Simulation summary

Compound	Symmetry	System	Method	Remark	Result
non-crystalline In-Ga oxide of metal composition In:Ga = 2:1	-	metal with a share of the trapped electrons at interstitial H (charge -1; with two electrons trapped on metals)	HSE06 ΔSCF on r2SCAN geometries	not checked against measurements; a learned potential made the glass; some sites may ionize in a larger cell; some sites aren't minima in HSE06; some sites include a lasting rearrangement of the glass; most sites are probably less stable than at charge +1	dispersion (1 s.d.) of indium 3d core-level shifts among the 48 such sites occupied by indium 0.30 eV
bare (0001)-oriented slab of hexagonal La2O3	-	Cl atom (bonded to Hf, and to La of the surface; one of 2 alike) of intact adsorbed HfCl4, coverage 0.83 per nm²	r2SCAN ΔSCF on r2SCAN+rVV10 geometries	its lab check passed, but had no case like this; a little less sure, as it converged slowly	Cl 2p3/2 BE (vs. E_vac of the adsorbate-free surface, one-point calibration to experiment) 203.48 eV
4H-silicon carbide	P63mc	Ge_Si–O_C, 4H polytype, charge +1, spin 1/2, on the hexagonal site of C and the quasi-cubic site of Si, about Cs symmetry, nucleus: Si with 4 C at 1.87 to 1.89 Å, 2.96 Å from the atom with the most spin, mean of 2 alike	DFT-HSE06	the isotropic part lacks core polarization	²⁹Si principal hyperfine coupling constant (smallest in magnitude) -31.2 MHz; ²⁹Si hyperfine parameter A_2 (principal values ordered by magnitude) -32.1 MHz; largest-magnitude principal component of A(²⁹Si) -37.2 MHz
non-crystalline In-Ga oxide of metal composition In:Ga = 1:2	-	Ga atom (bonded to 4 O; 2.37 Å from the defect) at interstitial H (charge -1; as a hydroxyl; nearest metals Ga at 2.4 Å, In at 2.6 Å, Ga at 2.7 Å, Ga at 2.8 Å and Ga at 3.1 Å)	LAK on r2SCAN geometries	such values missed their lab check; a learned potential made the glass; metals trap two of the electrons, and in HSE06 such forms are almost never as stable as charge +1; includes a lasting rearrangement of the glass	⁷¹Ga quadrupole coupling C_Q (eQV_zz/h) -29.2 MHz